Simulation summary

Q: What does DD-r2SCAN give for Ir_i in sapphire (Al2O3) (in its lowest form at each charge) (remark: not checked against measurements)?
A: The lowest principal value of the defect elastic dipole, q = +1, Fermi energy at the valence-band maximum (expansion positive) is 20.5 eV, the intermediate principal double-force moment of the defect (elastic dipole, positive = expansive), charge +1, Fermi level at the top of the valence band is 26.9 eV and the maximum principal elastic dipole, charge +1, E_F − E_VBM = 0 (positive for expansion) is 53.3 eV.

Q: What does r2SCAN meta-GGA give for a vacancy of Si next to interstitial F in 4H-SiC (P63mc) (in its lowest form at each charge) (remark: the spin is unsure; not checked against measurements)?
A: The lowest principal value of the force dipole tensor at defect charge q = 0 (positive when it dilates the crystal) is 8.8 eV, the intermediate principal elastic dipole component, charge 0 (sign convention: positive = expansive) is 8.8 eV and the largest eigenvalue of the defect force-dipole tensor at charge 0 (positive when the defect expands the lattice) is 12.9 eV.

Q: What does HSE06 hybrid DFT give for Sr on Hf's site next to Ti on Hf's site in HfO2 (Pca21) (in its lowest form at each charge) (remark: the pair may not be bound; the supercell may bias an open shell's anisotropy; not checked against measurements)?
A: The lowest principal value of the defect elastic dipole, q = -4, Fermi energy at the valence-band maximum (expansion positive) is 17.3 eV, the intermediate principal double-force moment of the defect (elastic dipole, positive = expansive), charge -4, Fermi level at the top of the valence band is 30.0 eV and the maximum principal elastic dipole, charge -4, E_F − E_VBM = 0 (positive for expansion) is 36.4 eV.

Q: What does HSE06 hybrid DFT give for the (F_i–S_O) defect complex in low quartz (SiO2) (in its lowest form at each charge) (remark: the supercell may bias an open shell's anisotropy; not checked against measurements)?
A: The lowest principal value of the force dipole tensor at defect charge q = 0 (positive when it dilates the crystal) is 2.1 eV, the intermediate principal elastic dipole component, charge 0 (sign convention: positive = expansive) is 6.7 eV and the largest eigenvalue of the defect force-dipole tensor at charge 0 (positive when the defect expands the lattice) is 15.0 eV.

Task: estimate the r2SCAN meta-GGA result for the (V_N–Zn_Ga) defect complex in alpha-GaN (in its lowest form at each charge) (remark: not checked against measurements).
Answer: lowest principal value of the defect elastic dipole, q = +2, Fermi energy at the valence-band maximum (expansion positive) 9.0 eV, intermediate principal double-force moment of the defect (elastic dipole, positive = expansive), charge +2, Fermi level at the top of the valence band 14.6 eV and maximum principal elastic dipole, charge +2, E_F − E_VBM = 0 (positive for expansion) 16.1 eV

Q: What does HSE06 hybrid DFT give for the (Ta_Zr–Mg_Zr) defect complex in monoclinic ZrO2 (in its lowest form at each charge) (remark: the supercell may bias an open shell's anisotropy; not checked against measurements)?
A: The lowest principal value of the defect elastic dipole, q = -2, Fermi energy at the valence-band maximum (expansion positive) is -7.1 eV, the intermediate principal double-force moment of the defect (elastic dipole, positive = expansive), charge -2, Fermi level at the top of the valence band is -6.0 eV and the maximum principal elastic dipole, charge -2, E_F − E_VBM = 0 (positive for expansion) is 2.8 eV.

Q: What does DD-r2SCAN give for the (N_O–Al_Y) defect complex in bixbyite Y2O3 (in its lowest form at each charge) (remark: the supercell may bias an open shell's anisotropy; not checked against measurements)?
A: The lowest principal value of the defect elastic dipole, q = +2, Fermi energy at the valence-band maximum (expansion positive) is -11.8 eV, the intermediate principal double-force moment of the defect (elastic dipole, positive = expansive), charge +2, Fermi level at the top of the valence band is -3.6 eV and the maximum principal elastic dipole, charge +2, E_F − E_VBM = 0 (positive for expansion) is 3.1 eV.

Q: What does DD-r2SCAN give for Ca on Al's site next to Zr on Al's site in wurtzite AlN (P63mc) (in its lowest form at each charge) (remark: not checked against measurements)?
A: The lowest principal value of the defect elastic dipole, q = +1, Fermi energy at the valence-band maximum (expansion positive) is 25.3 eV, the intermediate principal double-force moment of the defect (elastic dipole, positive = expansive), charge +1, Fermi level at the top of the valence band is 27.5 eV and the maximum principal elastic dipole, charge +1, E_F − E_VBM = 0 (positive for expansion) is 30.6 eV.

Q: What does HSE06 hybrid DFT give for the (In_Si–In_Si) defect complex in diamond cubic Si (Fd-3m, no. 227) (in its lowest form at each charge)?
A: The lowest principal value of the defect elastic dipole, q = -1, Fermi energy at the valence-band maximum (expansion positive) is 7.6 eV, the intermediate principal double-force moment of the defect (elastic dipole, positive = expansive), charge -1, Fermi level at the top of the valence band is 16.9 eV and the maximum principal elastic dipole, charge -1, E_F − E_VBM = 0 (positive for expansion) is 16.9 eV.